{"formula": "germanium diffusion along the Σ5 (310)[001] symmetric tilt grain boundary in fcc gold", "xc": "r2SCAN", "remark": "this method missed its lab check", "diffusion activation energy along [1-30], including any defect formation [eV]": 0.64}
{"formula": "3-layer WS2 with AbA BcB AbA stacking", "case": "site letters run upward, cations lowercase and anions uppercase, doped between two symmetric gate electrodes, Fermi statistics at 300 K, nuclei fixed", "xc": "rev-vdW-DF2 with spin-orbit coupling", "remark": "not checked against measurements", "fraction of the added charge held by layer 1 from the bottom with the stack doped to 0.3×10¹³ holes per cm²": 0.20, "fraction of the added charge held by layer 2 from the bottom with the stack doped to 0.3×10¹³ holes per cm²": 0.60, "fraction of the added charge held by layer 3 from the bottom with the stack doped to 0.3×10¹³ holes per cm²": 0.20, "n_1/n_tot (layers numbered from the bottom) at electron doping n_tot = 0.3×10¹³ cm⁻²": 0.32, "n_2/n_tot (layers numbered from the bottom) at electron doping n_tot = 0.3×10¹³ cm⁻²": 0.37, "n_3/n_tot (layers numbered from the bottom) at electron doping n_tot = 0.3×10¹³ cm⁻²": 0.32}
{"formula": "Bi adatom on free-standing O-doped 1H-MoS2 monolayer (one upper-face S replaced by O)", "xc": "RPBE on r2SCAN+rVV10 geometries", "remark": "the same calculation in r2SCAN+rVV10 missed its lab check", "E_bind at the most favourable binding site, free-atom reference, positive when bound [eV]": -0.07, "relative energy of the permeation transition state (reference: isolated atom) [eV]": 7.73, "energy of the most strongly bound site measured from the adatom state on the pristine sheet [eV]": 0.02, "transition-state energy of through-layer migration, adatom on the pristine layer as reference [eV]": 7.67}
{"formula": "diamond cubic Si", "sg": "Fd-3m", "case": "Nb on Si's site, net spin 1 μB at charge 0 and 2 μB at charge -1", "xc": "HISS", "remark": "such values missed their lab check", "lattice relaxation energy in charge state 0, starting from the relaxed structure of charge state -1 [eV]": 0.03, "Huang–Rhys factor for lattice relaxation after the charge-state change -1 → 0, evaluated in charge state 0": 1.2, "ħω_eff, charge state q = 0, along the 0/-1 configuration coordinate [meV]": 28, "lattice relaxation energy in charge state -1, starting from the relaxed structure of charge state 0 [eV]": 0.03, "Huang–Rhys factor for lattice relaxation after the charge-state change 0 → -1, evaluated in charge state -1": 1.2, "ħω_eff, charge state q = -1, along the 0/-1 configuration coordinate [meV]": 28}
{"formula": "amorphous SiO2 with a surface OH density of 4.1 nm⁻²", "case": "C atom (in a molecule with no bond to the surface; bonded to 3 H and Hf; C-Hf 2.24 Å) of intact adsorbed HfCp2Me2, coverage = 0.69/nm2", "xc": "PBEsol ΔSCF on r2SCAN+rVV10 geometries", "remark": "not checked against measurements; one small patch, and a learned potential made the glass; the surface is metastable, as it has a lower form", "core-level C 1s binding-energy shift (relative to C bonded to 3 H and Hf in gaseous HfCp2Me2) [eV]": -0.54}
{"formula": "MgGa2", "sg": "Pbam, orthorhombic", "case": "structure optimized with r2SCAN, axes chosen so that b > a > c", "xc": "PBEsol", "Fermi velocity averaged over the Fermi surface [×10⁵ m/s]": 8.11}
{"formula": "Ni(acac)2 adsorbed on Ni/Si-terminated NiSi(111)", "case": "acac: acetylacetonate", "xc": "r2SCAN+rVV10//rev-vdW-DF2", "remark": "the same calculation in rev-vdW-DF2 missed its lab check; an adsorbed state has a lower form, perhaps behind a barrier", "E_ads (negative if bound) [eV]": -2.86, "formation energy relative to Ni(s), CH4(g), H2O(g) and H2(g) [eV]": 9.55}
{"formula": "interstitial N2 molecule in 2:1:2 amorphous In-Ga-Zn oxide (ratio In:Ga:Zn)", "case": "charge 0, as an N2 molecule, with N bonded to In at 2.48 Å, and N bonded to Zn at 2.38 Å", "xc": "r2SCAN", "remark": "a learned potential made the glass", "d_N–N [Å]": 1.093, "harmonic wavenumber of the highest localised defect vibration (host immobilised) [cm^-1]": 2394, "mean Bader charge on those nitrogen atoms [e]": -0.04}